Zr6PdSe2, (10-10) slab, slab thickness of about 13 Å, indexed in the ordered cell, Zr atoms nearest the surface replaced with Hf
functional: DFT (PBEsol)
⟨d_NN⟩: 2.738 Å
vertical distance between the top and bottom atoms: 11.13 Å
first-neighbor distance from a substitutional site to the film's host atoms: 2.805 Å

(001)-oriented tetragonal Hf2Sn surface in I4/mmm, thickness t = 4.8 Å
functional: r2SCAN meta-GGA
⟨d_NN⟩: 2.857 Å
extent of the slab's atomic coordinates along the surface normal: 2.813 Å
min. internuclear distance: 2.813 Å

(110)-oriented tetragonal Ba5AgZn4 surface in P4/mmm, thickness t = 5.7 Å
functional: r2SCAN meta-GGA
⟨d_NN⟩: 3.263 Å
extent of the slab's atomic coordinates along the surface normal: 3.102 Å
min. internuclear distance: 3.238 Å

(10-11)-oriented rhombohedral LaY4Al2 surface in R-3m, thickness t = 13.5 Å
functional: r2SCAN meta-GGA
⟨d_NN⟩: 3.130 Å
extent of the slab's atomic coordinates along the surface normal: 11.78 Å
min. internuclear distance: 3.013 Å